Computed values

Ge₅SiN₈ [R3̄m] by PBEsol+D3 -> electron effective mass 0.39 electron masses